Q: What does WC give for HNSr (space group I4mm)?
A: The electron effective mass m* is 0.28 m_0.

Q: What does EV93 give for Ba$_4$Br$_5$P (space group Immm)?
A: The electron effective mass m* is 0.59 m_0.

Task: estimate the GGA-PBEsol result for BiCa$_4$ISSe (space group I-4m2).
Answer: electron effective mass m* 0.29 m_0

Q: What does r2SCAN+D3(BJ) give for ordered SeIBr$_{0.25}$Cl$_{0.75}$ (space group P1) (remark: doubtful)?
A: The electron effective mass m* is 0.51 m_0.

Q: What does optB86b-vdW give for MgPb$_2$S$_5$Zn$_2$ (space group R3m)?
A: The electron effective mass m* is 0.25 m_0.

Task: estimate the mBEEF result for BrCl$_5$CsSnTl (space group Imm2).
Answer: electron effective mass m* 0.61 m_0

Task: estimate the r2SCAN meta-GGA result for As$_2$Ca$_2$Sr (space group P-3m1).
Answer: electron effective mass m* 0.71 m_0

Task: estimate the GAM result for AgN2P (space group I-42d, No. 122).
Answer: electron effective mass m* 0.47 m_0

Task: estimate the GGA-PBEsol result for ordered Mg$_{0.25}$Cd$_{0.25}$Zn$_{0.5}$S (space group I-4).
Answer: electron effective mass m* 0.18 m_0

Task: estimate the GGA-PBEsol result for CaO$_7$Si$_2$Sn (space group C2).
Answer: electron effective mass m* 0.45 m_0

Task: estimate the r2SCAN+D3(BJ)-ATM result for As$_3$BrZn$_2$ (space group C2/c).
Answer: electron effective mass m* 0.29 m_0

Task: estimate the DFT-LDA result for K2SrMgBi2 (space group P-4m2).
Answer: electron effective mass m* 0.09 m_0

Task: estimate the r2SCAN meta-GGA result for Al$_2$BGaN$_4$ (space group R3m).
Answer: electron effective mass m* 0.40 m_0

Task: estimate the GAM result for I$_4$InLi$_2$Tl (space group P2/m) (remark: doubtful).
Answer: electron effective mass m* 0.40 m_0

Task: estimate the OFR2 result for MgPb$_2$S$_2$Se (space group P-3m1).
Answer: electron effective mass m* 0.27 m_0

Task: estimate the TASK result for ordered Ga$_{0.6}$Al$_{0.4}$As$_{0.2}$P$_{0.8}$ (space group Imm2) (remark: doubtful).
Answer: electron effective mass m* 0.34 m_0